Computed values

Ge4P5N3 in R3, No. 146
functional: PBEsol+D3(BJ)
remark: doubtful: it includes the strain energy of another functional's geometry
GeN2–GeP2 mixing energy (Pa-3 endmembers as reference): 161.1 meV/atom

Ge2PN3 in P21, No. 4
functional: WC
remark: doubtful: it includes the strain energy of another functional's geometry
GeN2–GeP2 mixing energy (Pa-3 endmembers as reference): 182.9 meV/atom